Computed values

With r2SCAN+rVV10 shifted to the HSE06 gap, we obtain for BrCl2CsEu in P4/mbm, tetragonal a long-wavelength limit of the optical refractive index n∞ of 1.68, an electronic dielectric constant of 2.82, a n(589 nm) of 1.72, a zero-frequency electronic birefringence Δn(0) of 0.024, a Δn at 589 nm of 0.030 and an Abbe's number of 23.